Simulation summary

* Ti8C7 (P4332): r2SCAN, for its lowest face surface energy 1.96 J/m², work function 4.03 eV